DFT results

## silver substituting for aluminum at the (211) twin boundary in θ-CuAl2, most stable site, one solute atom per 0.74 nm²
r2SCAN results
nearest Al neighbor distance of the Ag solute: 2.58 Å
nearest Cu neighbor distance of the Ag solute: 2.61 Å
QTAIM charge of the Ag solute: -1.07 e
silver solute atomic volume from Voronoi analysis: 15.9 Å³